Calculated properties

[optB88-vdW//r2SCAN+rVV10] bare (110) face of molybdenum, reaction [C4H9S]* + Ta(NtBu)(NMe2)3 → NMe2* + [C4H9S]Ta(NtBu)(NMe2)2 (Ta(NtBu)(NMe2)3 = (tert-butylimido)tris(dimethylamido)tantalum) at a full inhibitor layer of butanethiol (bound by BuSH → C4H9S* + ½ H2; 5.9 per nm²), less one molecule per cell,, 1.54 nm² cell (remark: not checked against measurements; a structure isn't fully relaxed; a surface atom is drawn up, over an unknown barrier; from a constrained structure, not a true saddle): ETS relative to the separated reactants = 5.43 eV
[r2SCAN+rVV10] bare W(110), reaction Hf(NMe2)4 → C8H23HfN4* + H* (by C-H scission; Hf(NMe2)4 = tetrakis(dimethylamido)hafnium) at a full inhibitor layer of (dimethylamino)dimethyl(3,3,3-trifluoropropyl)silane (bound by SiMe2(C2H4CF3)(NMe2) → SiC6H13NF3* + CH3*; 1.3 per nm²), 1.48 nm² cell (remark: not checked against measurements; an unconfirmed saddle; the inhibitors move aside, over an unknown barrier): ETS relative to the separated reactants = -0.54 eV, barrier height measured from the adsorbed state = 0.59 eV, inhibitor-induced shift in transition-state energy (inhibited minus uninhibited surface, each at its best site) = 3.08 eV
[rev-vdW-DF2//r2SCAN+rVV10] amorphous SiO2 with 4.1 OH/nm², reaction [C2H3O2]* + Mo(MeCp)(CO)2(NO) → [C2H3O2]Mo(MeCp)(CO)(NO)* + CO (Mo(MeCp)(CO)2(NO) = dicarbonyl(methylcyclopentadienyl)(nitrosyl)molybdenum) at a full inhibitor layer of acetic acid (bound by AcOH + OH* → C2H3O2* + H2O; 3.4 per nm²), 1.45 nm² cell (remark: not checked against measurements; from a constrained structure, not a true saddle; one patch of a glass that a learned potential made; the slab has a lower form): ETS relative to the separated reactants = 0.96 eV, barrier height measured from the adsorbed state = 1.59 eV
[rev-vdW-DF2//r2SCAN+rVV10] dimerized Si(100)-(2×1) slab bearing one NH2 per dimer along one side of the row and one H per dimer along the other, reaction Si-H* + Ru(tmm)(CO)3 → Si-Ru(CO)3(tmm·H)* (Ru(tmm)(CO)3 = tricarbonyl(trimethylenemethane)ruthenium) at a full inhibitor layer of butanethiol (bound by BuSH + NH2* → C4H9S* + NH3; 3.4 per nm²), 1.18 nm² cell (remark: not checked against measurements; an unconfirmed saddle): ETS relative to the separated reactants = 1.33 eV, barrier height measured from the adsorbed state = 1.74 eV, inhibitor-induced shift in transition-state energy (inhibited minus uninhibited surface, each at its best site) = 0.10 eV
[rev-vdW-DF2//r2SCAN+rVV10] bare Cu(111), reaction Ta(NtBu)(NMe2)3 → Ta(NtBu)(NMe2)2* + NMe2* (Ta(NtBu)(NMe2)3 = (tert-butylimido)tris(dimethylamido)tantalum) at a full inhibitor layer of butanethiol (bound by BuSH → C4H9S* + ½ H2; 6.1 per nm²), less one molecule per cell,, 1.48 nm² cell (remark: not checked against measurements; a surface atom is drawn up, over an unknown barrier; an inhibitor lifts off the surface, over an unknown barrier; an unconfirmed saddle; includes a rearrangement of the surface; the inhibitors move aside, over an unknown barrier): ETS relative to the separated reactants = 1.63 eV, barrier height measured from the adsorbed state = 2.22 eV, inhibitor-induced shift in transition-state energy (inhibited minus uninhibited surface, each at its best site) = 2.39 eV
[optB88-vdW//r2SCAN+rVV10] bare (0001) face of ruthenium, reaction Ru(tmm)(CO)3 → C7H5O3Ru* + H* (by C-H scission; Ru(tmm)(CO)3 = tricarbonyl(trimethylenemethane)ruthenium) at a full inhibitor layer of 1-hexene (bound by BuCHCH2 → C6H11* + ½ H2; 4.4 per nm²), 1.57 nm² cell (remark: not checked against measurements; an unconfirmed saddle; the inhibitors move aside, over an unknown barrier): ETS relative to the separated reactants = 1.60 eV, barrier height measured from the adsorbed state = 2.33 eV, inhibitor-induced shift in transition-state energy (inhibited minus uninhibited surface, each at its best site) = 4.32 eV
[HSE06-D3(BJ)//r2SCAN+rVV10] hydroxylated hexagonal La2O3(0001) slab with a surface OH concentration of 10.0 nm⁻², reaction O-H* + MoO2Cl2 → O-MoOCl2(OH)*, 1.20 nm² cell (remark: r2SCAN+rVV10 missed its lab check on barriers; a higher saddle may lie on the way; other bonds change too; the saddle may be that of another motion; the slab has a lower form; the surface has many forms, and lower ones may exist): ETS relative to the separated reactants = -2.36 eV
[HSE06-D3(BJ)//r2SCAN+rVV10] amorphous HfO2 with 6.7 OH/nm², reaction O-H* + Y(MeCp)3 → O-Y(MeCp)2* + MeCpH (Y(MeCp)3 = tris(methylcyclopentadienyl)yttrium) at a full inhibitor layer of butanethiol (bound by BuSH + OH* → C4H9S* + H2O; 3.3 per nm²), 1.19 nm² cell (remark: not checked against measurements; a spectator ligand has slipped on or left its metal; a surface atom is drawn up, over an unknown barrier; an unconfirmed saddle; one patch of a glass that a learned potential made): ETS relative to the separated reactants = 1.31 eV, inhibitor-induced shift in transition-state energy (inhibited minus uninhibited surface, each at its best site) = 2.35 eV
[HSE06-D3(BJ)//r2SCAN+rVV10] amorphous Al2O3 (7.2 OH/nm²) after O-H* + RuCp2 → O-Ru(C5H5)* + CpH, reaction Ru(C5H5)* + H2 → RuH(C5H5)* + H* (with that H on an atom that held the fragment), 1.11 nm² cell (remark: not checked against measurements; one patch of a glass that a learned potential made; the slab has a lower form): ETS relative to the separated reactants = 0.82 eV, reaction energy from the separated reactants to the adsorbed products = 0.03 eV
[rev-vdW-DF2//r2SCAN+rVV10] 1 ML H(fcc)/Co(0001), reaction MoCl5 → MoCl4* + Cl*, 0.84 nm² cell (remark: r2SCAN+rVV10 missed its lab check on barriers; the saddle may be that of another motion): ETS relative to the separated reactants = 0.22 eV
[rev-vdW-DF2//r2SCAN+rVV10] NiAl (110), bare, reaction [C4H9S]* + Ru(EtCp)2 → EtCp* + [C4H9S]Ru(EtCp) (Ru(EtCp)2 = bis(ethylcyclopentadienyl)ruthenium) at a full inhibitor layer of butanethiol (bound by BuSH → C4H9S* + ½ H2; 6.5 per nm²), 0.92 nm² cell (remark: not checked against measurements; a surface atom is drawn up, over an unknown barrier; an inhibitor lifts off the surface, over an unknown barrier; from a constrained structure, not a true saddle): ETS relative to the separated reactants = 4.04 eV
[optB88-vdW//r2SCAN+rVV10] TiN (100), bare, reaction [C8H17O3P]H* + Ru(EtCp)2 → [C8H17O3P]Ru(EtCp)* + EtCpH (Ru(EtCp)2 = bis(ethylcyclopentadienyl)ruthenium) at a full inhibitor layer of octylphosphonic acid (bound by OctPO3H2 → PC8H18O3* + ½ H2; 5.0 per nm²), 1.78 nm² cell (remark: not checked against measurements; from a constrained structure, not a true saddle): ETS relative to the separated reactants = 7.61 eV
[optB88-vdW//r2SCAN+rVV10] bare (111) face of platinum, reaction [C2H3O2]* + MoO2Cl2 → Cl* + [C2H3O2]MoO2Cl* at a full inhibitor layer of acetic acid (bound by AcOH → C2H3O2* + ½ H2; 7.2 per nm²), 1.67 nm² cell (remark: not checked against measurements): ETS relative to the separated reactants = 1.01 eV, barrier height measured from the adsorbed state = 1.65 eV
[HSE06-D3(BJ)//r2SCAN+rVV10] β-Si3N4(0001) with 6.0 OH and 6.0 NH per nm², carrying the product of O-H* + Mo(NMe2)4 → O-Mo(NMe2)3* + HNMe2, reaction Mo(NMe2)3* + H2 → MoH(NMe2)2* + HNMe2, 1.50 nm² cell (remark: not checked against measurements; the precursor's own reaction is doubtful; the slab has a lower form): ETS relative to the separated reactants = 1.14 eV, reaction energy from the separated reactants to the adsorbed products = 0.21 eV, energy of the separated products relative to the separated reactants = 0.73 eV, energy required to desorb the gaseous product = 0.52 eV
[optB88-vdW//r2SCAN+rVV10] hydroxylated m-ZrO2(-111) with 4.5 bridging OH/nm², reaction [C6H5N]H* + Zr(NMe2)4 → [C6H5N]Zr(NMe2)3* + HNMe2 (Zr(NMe2)4 = tetrakis(dimethylamido)zirconium) at a full inhibitor layer of aniline (bound by aniline + OH* → C6H6N* + H2O; 2.3 per nm²), less one molecule per cell,, 1.33 nm² cell (remark: not checked against measurements): ETS relative to the separated reactants = -0.84 eV, barrier height measured from the adsorbed state = 1.24 eV, reaction energy from the separated reactants to the adsorbed products = -2.03 eV, energy of the separated products relative to the separated reactants = -2.36 eV
[optB88-vdW//r2SCAN+rVV10] Cu2O(100) with 5.6 bridging OH per nm² (a model of copper's native oxide), carrying the product of O-H* + Ru(dmpd)2 → O-Ru(dmpd)* + Hdmpd, reaction Ru(dmpd)* + H2 → RuH(dmpd)* + H* (with that H on an atom that held the fragment), 1.43 nm² cell (remark: not checked against measurements; a higher saddle may lie on the way; an unconfirmed saddle; the precursor's own reaction is doubtful; the reference surface relaxed to a lower form): ETS relative to the separated reactants = 0.79 eV
[r2SCAN+rVV10] amorphous MoO3 with 4.1 OH/nm² (model of the native oxide on Mo), reaction MoCl5 → MoCl4* + Cl* at a full inhibitor layer of bis(dimethylamino)dimethylsilane (bound by SiMe2(NMe2)2 + H* → SiC4H12N* + C2H7N; 2.0 per nm²), 1.46 nm² cell (remark: not checked against measurements; an unconfirmed saddle; one patch of a glass that a learned potential made): ETS relative to the separated reactants = -0.83 eV, inhibitor-induced shift in transition-state energy (inhibited minus uninhibited surface, each at its best site) = -0.05 eV